{"formula": "SnInMn4MoNb", "sg": "P4/mmm, No. 123", "case": "double counting: fixed, bands: r2scan, kelvin: 600", "xc": "r2SCAN+DMFT at 600 K with a fixed double counting", "percentage of magnetic-ion-derived states at the poorer edge of the DMFT gap E_g, reported as 0 if E_g is zero or set by a wide band [%]": 0.00}
{"formula": "ZnMn2MgGe2", "sg": "P4mm, No. 99", "xc": "r2SCAN", "density [g/cm3]": 5.73, "energy above the convex hull of competing phases [meV/atom]": 41, "cohesive energy (E_coh) [eV/atom]": 3.07, "density of states at the Fermi level [per eV per atom]": 0.38}
{"formula": "VPd2Au", "sg": "I4/mmm", "xc": "LDA", "G-modulus [GPa]": 89, "Young's modulus E [GPa]": 236}
{"formula": "Bi2VLu", "sg": "P21/m, No. 11", "xc": "r2SCAN+rVV10", "computed band-gap energy [eV]": 0.00}
{"formula": "ScYF6", "sg": "Pmn21, No. 31", "xc": "r2SCAN+rVV10", "computed minimum direct energy gap [eV]": 6.70}
{"formula": "Au3BO4", "sg": "C2, No. 5", "xc": "r2SCAN", "net magnetic moment μ [Bohr magnetons per atom]": 0.00}
{"formula": "SnCa4O5", "sg": "P-3m1, No. 164", "xc": "r2SCAN", "ΔE_f [eV/atom]": -2.65}
{"formula": "Bi4Zn3NiSc", "sg": "Pm, No. 6", "xc": "r2SCAN+rVV10", "density [g/cm3]": 9.20, "energy above the convex hull of competing phases [meV/atom]": 83, "cohesive energy (E_coh) [eV/atom]": 2.91, "density of states at the Fermi level [per eV per atom]": 0.29}
{"formula": "PtCu4O5", "sg": "C2/m, No. 12", "xc": "r2SCAN+U+rVV10", "G-modulus [GPa]": 33, "Young's modulus E [GPa]": 91}
{"formula": "AlIr4Fe2Mg", "sg": "P4/mmm, No. 123", "xc": "r2SCAN", "density [g/cm3]": 14.08, "cohesive energy (E_coh) [eV/atom]": 5.88, "density of states at the Fermi level [per eV per atom]": 0.153}
{"formula": "BaTi2O4", "sg": "P2/c", "xc": "r2SCAN+U", "ΔE_f [eV/atom]": -3.14}
{"formula": "BiOF", "sg": "I41md", "observed": "BiOF (P4/nmm): band gap = 3.6 eV (approximate value)", "xc": "DD-RSH-CAM with spin-orbit coupling", "computed band-gap energy [eV]": 3.38}
{"formula": "CaRu2O5", "sg": "Pnma", "xc": "r2SCAN", "density [g/cm3]": 5.96, "energy above the convex hull of competing phases [meV/atom]": 12, "cohesive energy (E_coh) [eV/atom]": 5.34}
{"formula": "Mn5NiSi6", "sg": "P21/m", "xc": "r2SCAN", "highest magnetic moment on any atom [Bohr magnetons]": 2.65, "μ_0M [T]": 0.00, "absolute DOS spin polarization at E_F [%]": 0.00, "ferromagnetic stabilization energy relative to the lowest competing magnetic order [meV per magnetic atom]": -33}
{"formula": "Au3Ba4Ra2Sb3", "sg": "P-3m1, No. 164", "xc": "r2SCAN+rVV10", "density [g/cm3]": 7.66, "energy above the convex hull of competing phases [meV/atom]": 15, "cohesive energy (E_coh) [eV/atom]": 3.74}
{"formula": "Ni4Nb4TaP4 (231) surface", "sg": "I4/m, No. 87", "case": "NM calculation", "xc": "r2SCAN", "E_surf [J/m^2]": 2.14}